1. Ti3Te (space group Pm-3m): PET-OMAD-S (machine-learned potential) cell volume per atom 17 Å³/atom
2. Ti2K2O5 (space group C2/m): r2SCAN+D3(BJ) (remark: without LO-TO splitting) highest Γ-point phonon frequency 913 1/cm